the reaction RhH(PF3)4(g) + 2 Al(CH3)2Cl(g) → RhAl(s) + Al(CH3)Cl2(g) + 4 PF3(g) + 2 CH3(g) + CH4(g)
functional: RPBE//rev-vdW-DF2
remark: this method missed its lab check, putting depositions too far uphill
electronic reaction energy: 2.24 eV
reaction free energy with each gas at 1 bar (200 °C): -1.42 eV
reaction free energy with each gas at 1 bar (300 °C): -2.10 eV
reaction free energy with each gas at 1 bar (400 °C): -2.77 eV